## InTlK4Cl6 (No. 12)
hybrid DFT (HSE06) results
mean separation ⟨d⟩ between thallium and its 6 closest neighbors: 3.237 angstrom
mean separation ⟨d⟩ between indium and its 6 closest neighbors: 3.221 angstrom